Computed values

## SrMgCu (space group P4/nmm, #129)
PBEsol results
minimum optical phonon frequency ω$_{min}$ at the Γ point (imaginary modes negative): 83.63 1/cm
phonon-induced electrical resistivity parallel to the basal plane at 300 K: 12.45 micro-ohm cm
phonon-limited electrical resistivity ρ$_{c}$ at 300 K: 30.12 micro-ohm cm
e-ph coupling constant: 0.346
electronic MFP λ$_{e}$ (T = 300 K): 10.29 nm

## La3CuAl3Si2 (space group P-62m)
r²SCAN results
crystallographic density D$_{x}$: 5.140 g/cm3
mean NN distance: 2.837 Å
unit-cell parameter a: 7.243 Å
cell length c: 4.390 Å
average nearest-neighbor distance at the 9-coordinate Cu site: 2.805 Å

## trizinc dinitride (Zn$_{3}$N$_{2}$) (space group P$\bar{3}$m1, #164)
EV93 results
electronic DOS in a window of about ±0.2 eV centered on the Fermi energy: 0.035 states/eV per atom

## lead disulfide (PbS$_{2}$) (space group P4$_{2}$/mnm, #136)
vdW-DF3-opt2 results
atomic volume: 26.8 A^3/atom